{"formula": "KNaRe2N4", "sg": "P-3m1, #164", "xc": "r²SCAN", "ΔHf [eV/atom]": -0.38}
{"formula": "Ta2NbN3Cl2", "sg": "Immm", "xc": "PET-MAD, harmonic, on a structure that the potential relaxed and DFT didn't", "lowest Γ-point optical phonon frequency from a machine-learned potential (negative if imaginary) [cm^-1]": 83, "maximum phonon frequency at Γ from a machine-learned interatomic potential (no NAC) [cm^-1]": 661, "minimum phonon frequency over cell-doubling q-points with a machine-learned interatomic potential (negative values denote imaginary frequencies) [cm^-1]": -149, "largest imaginary phonon frequency from a machine-learning potential (given as negative, 0 if none) [cm^-1]": -149, "phonon ω_max (MLIP) [cm^-1]": 733}
{"formula": "Hg3PbBi4", "sg": "Im-3m", "xc": "GGA-PBE", "magnetization M [μB/atom]": 0.00}
{"formula": "AuCl", "sg": "I4_1/amd, #141", "xc": "vdW-DF-cx", "computed bandgap energy [eV]": 1.43}
{"formula": "Be10P2Se7", "sg": "P4_2/nmc, #137", "xc": "r2SCAN+rVV10", "ΔHf [eV/atom]": -0.78}
{"formula": "CsLi(N3)2", "sg": "P2_1/m, #11", "xc": "r2SCAN+rVV10", "magnetization M [μB/atom]": 0.00}
{"formula": "AgCO2", "sg": "P21/c", "xc": "r2SCAN+D4", "D_calc [g/cm³]": 5.34, "energy above the convex hull of competing phases [meV atom⁻¹]": 177}
{"formula": "Li8BaCd", "sg": "R3m, #160", "xc": "r2SCAN+rVV10", "magnetization M [μB/atom]": 0.00}
{"formula": "Bi4Re2O13", "sg": "P1", "xc": "r2SCAN+rVV10", "static relative permittivity": 47.1}
{"formula": "stannite Cu2HgSiTe4", "sg": "I-42m, #121", "xc": "HSE", "computed bandgap energy [eV]": 0.87}
{"formula": "NdTbO3", "sg": "P3m1, #156", "xc": "r²SCAN", "ΔHf [eV/atom]": -3.71}
{"formula": "NbBe5", "sg": "P6/mmm, #191", "xc": "isotropic Eliashberg theory in PBEsol", "superconducting Tc within the isotropic approximation to Eliashberg theory [K]": 2.3}